{"formula": "Si: silicon with 2 C and 1 F added, structure 8f9d64", "xc": "PBEsol", "ΔE vs. initial structure [eV]": -4.01}